Relaxed structures from a DFT study of S on O's site in GeO2 (P3121)

They can include metastable forms and reference structures, such as a clean host or a free molecule. Learned potentials proposed many of the starting structures, and made any amorphous part.

A periodic cell (Ge42O83S), relaxed in HSE06:
126
Lattice="-2.533 4.3873 -11.3955 12.6649 -4.3873 0 -10.1319 -8.7745 0" pbc="T T T"
Ge 3.947 -1.987 -11.363
Ge -3.694 2.388 -11.386
Ge 1.395 2.376 -11.393
O -4.306 -4.853 -10.85
O -6.826 -0.461 -10.854
O -1.765 -0.468 -10.884
O -9.315 -4.859 -10.841
O 0.752 -4.884 -10.836
O 3.329 -0.46 -10.818
O 8.338 -0.477 -10.833
O -3.943 -7.55 -10.164
O 1.319 -7.524 -10.071
O -6.307 -3.078 -10.052
O -1.227 -3.068 -10.034
O 3.824 -3.103 -10.031
O -3.773 1.287 -10.039
O 1.284 1.277 -10.046
Ge 7.226 -0.031 -9.565
Ge -10.298 -4.392 -9.482
Ge -5.299 -4.38 -9.498
Ge -0.243 -4.392 -9.495
Ge 4.847 -4.399 -9.493
Ge -2.746 -0.014 -9.517
Ge 2.311 -0.005 -9.48
O -6.343 -5.66 -8.955
O -1.333 -5.647 -8.98
O 6.255 -1.364 -9.016
O -3.771 -1.305 -8.965
O 1.294 -1.314 -8.956
O 3.823 -5.691 -8.944
O -1.191 3.079 -8.943
O -2.07 -8.246 -8.154
O -1.737 0.44 -8.171
O -9.268 -3.924 -8.148
O -4.303 -3.92 -8.143
O 0.751 -3.943 -8.134
O 5.828 -3.95 -8.124
O 3.271 0.488 -8.113
Ge -1.316 -6.763 -7.641
Ge 3.973 -6.768 -7.581
Ge -6.263 -6.741 -7.591
Ge -3.678 -2.391 -7.604
Ge 1.369 -2.406 -7.6
Ge 6.409 -2.393 -7.615
Ge -1.145 1.969 -7.6
S 0.607 -7.573 -7.094
O -7.046 -2.617 -7.074
O -2.044 -2.638 -7.067
O 3.001 -2.641 -7.053
O 8.056 -2.588 -7.098
O -4.632 -6.971 -7.046
O 0.481 1.742 -7.035
O -2.118 -6.057 -6.268
O 5.525 -1.758 -6.255
O -7.15 -6.112 -6.23
O 3.167 -6.112 -6.171
O 10.6 -1.858 -6.231
O -4.547 -1.757 -6.231
O 0.477 -1.769 -6.245
Ge -8.775 -6.382 -5.678
Ge 6.48 -6.372 -5.696
Ge -3.733 -6.345 -5.694
Ge -1.156 -2.016 -5.703
Ge 3.897 -2.011 -5.697
Ge 8.951 -2.022 -5.715
Ge 1.544 -6.359 -5.562
O -1.768 -9.258 -5.154
O 5.876 -4.833 -5.161
O -1.766 -0.485 -5.154
O 3.251 -9.243 -5.139
O -4.328 -4.815 -5.136
O 0.84 -4.828 -5.14
O 3.286 -0.479 -5.148
O -3.78 -7.455 -4.355
O -1.235 -3.116 -4.354
O 3.82 -3.114 -4.35
O 8.841 -3.13 -4.375
O -8.846 -7.47 -4.32
O -6.319 -3.057 -4.326
O 1.506 -7.318 -4.101
Ge -2.77 -8.762 -3.818
Ge -5.309 -4.358 -3.773
Ge -0.19 -4.385 -3.797
Ge 4.865 -4.395 -3.812
Ge 9.895 -4.392 -3.813
Ge 2.307 0.001 -3.79
Ge 2.382 -8.764 -3.704
O -6.326 -5.666 -3.251
O -1.197 -5.702 -3.279
O 3.865 -5.7 -3.25
O 6.298 -1.256 -3.283
O 1.287 -10.011 -3.194
O 8.884 -5.688 -3.249
O 1.279 -1.289 -3.242
O -1.78 -8.302 -2.458
O 5.842 -3.906 -2.456
O 10.884 -3.9 -2.466
O 3.451 -8.368 -2.386
O -6.829 -8.3 -2.442
O -4.313 -3.91 -2.416
O 0.768 -3.91 -2.422
Ge 1.363 -11.158 -1.882
Ge -6.226 -6.763 -1.901
Ge -1.146 -6.78 -1.91
Ge 3.965 -6.781 -1.886
Ge -3.682 -2.379 -1.886
Ge 1.375 -2.374 -1.881
Ge 6.429 -2.358 -1.94
O 8.088 -2.54 -1.461
O 2.998 -11.412 -1.352
O -4.59 -7.001 -1.366
O -2.045 -2.623 -1.358
O 3.012 -2.613 -1.352
O 0.47 -7.055 -1.335
O 5.6 -6.977 -1.341
O 3.022 -6.157 -0.561
O -2.056 -6.131 -0.572
O 0.464 -10.573 -0.51
O -7.124 -6.138 -0.547
O 8.112 -6.128 -0.516
O 5.56 -1.777 -0.547
O 0.473 -1.745 -0.528
Ge -1.198 -10.769 -0.043
Ge 3.912 -10.791 -0.003
Ge -3.683 -6.379 -0.015
Ge 1.389 -6.392 -0.014

A periodic cell (Ge42O83S), relaxed in DD-r2SCAN (33.9% exact exchange):
126
Lattice="-2.4979 4.3265 -11.2657 12.4895 -4.3265 0 -9.9916 -8.653 0" pbc="T T T"
Ge -3.633 2.364 -11.253
Ge 3.9 -1.953 -11.232
O -1.749 -0.455 -10.767
O -9.192 -4.784 -10.731
O -4.258 -4.771 -10.733
O 0.729 -4.81 -10.716
O 8.213 -0.459 -10.712
O -6.741 -0.442 -10.735
O 3.271 -0.445 -10.701
O -3.898 -7.43 -10.037
O 1.296 -7.416 -9.953
O 3.756 -3.051 -9.909
O -6.232 -3.023 -9.929
O -1.22 -3.017 -9.907
O -3.73 1.277 -9.918
O 1.257 1.268 -9.924
Ge 7.106 -0.036 -9.454
Ge -10.164 -4.343 -9.376
Ge -5.245 -4.323 -9.388
Ge -0.258 -4.341 -9.382
Ge 4.761 -4.344 -9.383
Ge -2.725 -0.024 -9.41
Ge 2.262 -0.014 -9.37
O -6.271 -5.601 -8.86
O -1.326 -5.595 -8.878
O 6.154 -1.367 -8.92
O -3.731 -1.312 -8.87
O 1.264 -1.318 -8.857
O 3.757 -5.634 -8.846
O -1.18 3.012 -8.848
O -9.133 -3.899 -8.056
O -1.722 0.405 -8.072
O -2.057 -8.156 -8.048
O -4.254 -3.89 -8.041
O 0.732 -3.914 -8.031
O 5.735 -3.917 -8.023
O 3.219 0.458 -8.014
Ge -6.173 -6.665 -7.503
Ge -1.298 -6.691 -7.544
Ge 3.929 -6.698 -7.496
Ge -3.62 -2.379 -7.517
Ge 1.356 -2.395 -7.51
Ge 6.325 -2.378 -7.527
Ge -1.122 1.916 -7.513
S 0.614 -7.484 -7.008
O -4.553 -6.873 -6.973
O -6.928 -2.587 -6.997
O -1.998 -2.611 -6.992
O 2.978 -2.612 -6.977
O 7.96 -2.559 -7.024
O 0.494 1.707 -6.961
O -2.073 -5.976 -6.182
O 10.471 -1.85 -6.151
O 0.488 -1.753 -6.163
O -4.464 -1.736 -6.152
O 5.465 -1.733 -6.177
O -7.036 -6.031 -6.15
O 3.14 -6.039 -6.096
Ge -8.65 -6.285 -5.613
Ge 6.399 -6.273 -5.63
Ge -3.679 -6.245 -5.625
Ge -1.134 -1.982 -5.636
Ge 3.85 -1.972 -5.63
Ge 8.832 -1.987 -5.649
Ge 1.53 -6.261 -5.494
O -1.753 -9.119 -5.101
O 3.19 -9.103 -5.089
O 5.788 -4.751 -5.11
O -4.281 -4.733 -5.081
O 0.824 -4.748 -5.086
O -1.751 -0.469 -5.1
O 3.229 -0.459 -5.095
O -8.739 -7.355 -4.262
O -3.743 -7.343 -4.297
O -1.231 -3.066 -4.295
O 3.758 -3.059 -4.292
O 8.703 -3.078 -4.318
O -6.244 -3 -4.267
O 1.472 -7.205 -4.042
Ge -2.749 -8.646 -3.774
Ge -0.203 -4.332 -3.752
Ge 4.784 -4.339 -3.768
Ge 9.739 -4.337 -3.769
Ge 2.329 -8.646 -3.661
Ge -5.255 -4.299 -3.726
Ge 2.254 -0.003 -3.745
O 6.202 -1.263 -3.252
O 1.255 -9.892 -3.163
O -6.251 -5.607 -3.22
O -1.187 -5.649 -3.248
O 3.803 -5.64 -3.219
O 8.748 -5.632 -3.218
O 1.25 -1.293 -3.209
O 3.395 -8.275 -2.355
O -6.745 -8.206 -2.406
O -1.769 -8.21 -2.42
O -4.263 -3.877 -2.377
O 0.749 -3.88 -2.386
O 5.757 -3.877 -2.42
O 10.72 -3.868 -2.428
Ge 1.35 -11.022 -1.859
Ge -6.132 -6.688 -1.878
Ge -1.122 -6.708 -1.885
Ge 3.92 -6.706 -1.866
Ge -3.623 -2.365 -1.861
Ge 1.365 -2.362 -1.858
Ge 6.353 -2.347 -1.918
O -4.508 -6.91 -1.356
O 7.998 -2.515 -1.449
O 2.974 -11.26 -1.345
O 0.481 -6.972 -1.32
O 5.543 -6.889 -1.333
O -1.997 -2.591 -1.347
O 2.991 -2.588 -1.345
O -2.009 -6.049 -0.557
O 0.476 -10.428 -0.494
O -7.007 -6.054 -0.533
O 2.999 -6.081 -0.546
O 8.019 -6.045 -0.501
O 5.506 -1.761 -0.534
O 0.487 -1.726 -0.513
Ge -1.174 -10.609 -0.04
Ge 3.866 -10.636 -0.004
Ge -3.625 -6.28 -0.013
Ge 1.379 -6.3 -0.01
Ge 3.886 -1.98 0.001
